Calculations on the reaction Al* + 3 F* + 3 Hacac(g) → Al(acac)3(g) + 3 HF(g) at the added Al atom (originally bonded to 5 F) on α-AlF3(01-12) plus one AlF3 unit (periodic surface cell, 1.92 nm² in area) with ωB97M-V//r²SCAN+rVV10 (remark: r2SCAN+rVV10 missed its lab check on which materials etch) yield an overall reaction energy per atom removed of 1.98 eV.

Calculations on the reaction Zn* + 2 F* + 2 SiBr4(g) → Zn vacancy + ZnBr2(g) + 2 SiFBr3(g) at a top Zn atom (originally bonded to 4 F and 1 O) on fluorinated wurtzite ZnO(10-10), with 11.9 F per nm² (1.34 nm² cell) with RPBE//r²SCAN+rVV10 (remark: r2SCAN+rVV10 missed its lab check on which materials etch; the surface is metastable, as it has a lower form) yield an overall reaction energy per atom removed of -1.06 eV.

Calculations on the etch reaction Co(s) + 2 PF3(g) → Co(PF3)2(g) of bulk Co in P63/mmc with r²SCAN+rVV10 yield an overall reaction energy per atom removed of 1.95 eV.

Calculations on the reaction Sc* + 3 F* + 3 SiBr4(g) → Sc vacancy + ScBr3(g) + 3 SiFBr3(g) at a top Sc atom (originally bonded to 5 F) on ScF3(100) at its fivefold site (periodic surface cell, 1.62 nm² in area) with ωB97M-V//r²SCAN+rVV10 (remark: r2SCAN+rVV10 missed its lab check on which materials etch; the vacancy's form may be peculiar to r2SCAN+rVV10) yield an overall reaction energy per atom removed of 4.20 eV.